| formula | space group | case | theory | remark | highest phonon wavenumber at q = 0 (without LO–TO splitting) [cm-1] |
|---|---|---|---|---|---|
| TiRuCoNi | No. 216 | - | PET-OMat-S (machine-learned potential) | without LO-TO splitting | 228 |
| ZrTiS4 | No. 164 | shear strain of +5.4% between the [0001] and [1-100] directions | MACE-MPA-0+D3(BJ) (machine-learned potential) | without LO-TO splitting | 345 |